DFT results

- orthorhombic NbZr3N3 (Cmcm), (010) surface, 9.0 Å thin film: r2SCAN mean distance to the nearest neighbour 2.175 Å, distance between the film's outermost nuclei 7.203 Å, shortest distance between two atoms 2.027 Å
- SrCoSi (P4/nmm), (100) surface, 7.7 Å film: r2SCAN mean distance to the nearest neighbour 2.467 Å, distance between the film's outermost nuclei 6.380 Å, shortest distance between two atoms 2.178 Å
- orthorhombic AgAsS (Pnma), (001) surface, 11.8 Å thin film: r2SCAN mean distance to the nearest neighbour 2.280 Å, distance between the film's outermost nuclei 10.96 Å, shortest distance between two atoms 2.126 Å
- rhombohedral Sn4Cu2Au (R-3m), (10-11) surface, 11.2 Å thin film: r2SCAN mean distance to the nearest neighbour 2.678 Å, distance between the film's outermost nuclei 9.763 Å, shortest distance between two atoms 2.606 Å